Calculated properties

[GGA-PBEsol] Pt2AgAu (P2/m), +2% biaxial strain in the (001) plane: density of states within about 0.2 eV of the Fermi energy = 0.576 states/eV per atom, average band velocity magnitude at EF = 5.377 10⁵ m/s, mean in-plane stress σ∥ (positive = tensile) = 6.059 GPa